MgPdGa (P-6m2, #187)
functional: HSE06 hybrid DFT
mean density of states in a window of roughly ±0.2 eV centred on EF: 0.226 states/eV per atom
average electron speed at the Fermi level: 11.09 10⁵ m/s

ScNbCo4 (F-43m)
functional: DFT-LDA
mean density of states in a window of roughly ±0.2 eV centred on EF: 1.293 states/eV per atom

Zr2N (P42/mnm)
functional: DFT-LDA
mean density of states in a window of roughly ±0.2 eV centred on EF: 0.524 states/eV per atom

BaP2 (I4_1/amd, #141)
functional: r2SCAN meta-GGA
remark: doubtful
mean density of states in a window of roughly ±0.2 eV centred on EF: 0.287 states/eV per atom

PtSe2 (Pnnm)
functional: HSE06 hybrid DFT
mean density of states in a window of roughly ±0.2 eV centred on EF: 0.355 states/eV per atom

Sc2WB6 (P6/mmm, #191)
functional: r2SCAN meta-GGA
mean density of states in a window of roughly ±0.2 eV centred on EF: 0.112 states/eV per atom

HfPdAgSn (F-43m)
functional: PBEsol+SOC
mean density of states in a window of roughly ±0.2 eV centred on EF: 0.367 states/eV per atom
average electron speed at the Fermi level: 6.549 10⁵ m/s

TaTi2W3 (P4/mmm)
functional: SCAN
mean density of states in a window of roughly ±0.2 eV centred on EF: 1.288 states/eV per atom